Computed values

compound & space group & case & theory & remark & result \\
\hline
monoclinic hafnium oxide & P2_1/c, #14 & Hf self-interstitial (Hf(i)), total magnetic moment 0 μB for q = +2 and 1 μB for q = +1 & DD-r2SCAN & a lower electronic state was found; such values missed their lab check & relaxation energy in charge state +2, from the equilibrium geometry of charge state +1 0.84 eV; Huang–Rhys factor on the q = +2 potential energy surface, starting from the q = +1 structure 24; ħω_eff, charge state q = +2, along the +2/+1 configuration coordinate 27 meV; relaxation energy in charge state +1, from the equilibrium geometry of charge state +2 0.83 eV; Huang–Rhys factor on the q = +1 potential energy surface, starting from the q = +2 structure 23; ħω_eff, charge state q = +1, along the +2/+1 configuration coordinate 27 meV \\
β-silicon nitride & P6_3/m, #176 & Ir interstitial defect (Ir(i)), total magnetic moment 0 μB for q = -1 and 1 μB for q = -2 & HISS & one charge is never the lowest (negative U); such values missed their lab check & relaxation energy in charge state -1, from the equilibrium geometry of charge state -2 1.63 eV; Huang–Rhys factor on the q = -1 potential energy surface, starting from the q = -2 structure 78; ħω_eff, charge state q = -1, along the -1/-2 configuration coordinate 19 meV; ħω_eff, charge state q = -2, along the -1/-2 configuration coordinate 19 meV; spectral width of the emission at T = 0 K (h⁺ capture, initial q = -2) 0.44 eV \\